Simulation summary

Calculations on the CuInS2(110)/CuAlSe2(110) interface, fit 2 with r2SCAN+rVV10 with dielectric-dependent hybrid r2SCAN band edges (remark: this method missed its lab check) yield a conduction offset (film less substrate) of -1.28 eV.

With r2SCAN with hybrid band edges, we obtain for the Hf0.6Al0.4O1.8–GaN interface (remark: a learned potential made the glass; this method failed a lab check: barrier for electrons) an electron barrier of 2.281 eV.

With r2SCAN with HSE06 band edges, we obtain for Pd2Ge in contact with β-Ga2O3(100) (remark: this method failed its lab check) an electron barrier of 0.70 eV and a hole barrier of 3.48 eV.

With r2SCAN meta-GGA, we obtain for TaB2 in contact with Si(001) an interface energy of 1.46 J/m².